According to HSE06 on r2SCAN geometries, an O atom (neighbours Zn at 1.86 Å (which has 3 O), Ga at 1.93 Å (4 O), Ga at 1.98 Å (5 O); 3.73 Å from the defect) at an O vacancy (charge +2; the missing O was bonded to 2 In and 1 Zn; nearest metals In at 2.5 Å, Zn at 2.6 Å, In at 2.7 Å, Ga at 3.3 Å and Ga at 3.6 Å) in InGaZnO4 (amorphous, low density, 4.75 g/cm³) (remark: such values missed their lab check; a learned potential made the glass; the structure isn't a minimum in HSE06; includes a lasting rearrangement of the glass) has a ¹⁷O NMR quadrupolar coupling parameter C_Q of 4.70 MHz and a quadrupolar asymmetry parameter η_Q of 0.29.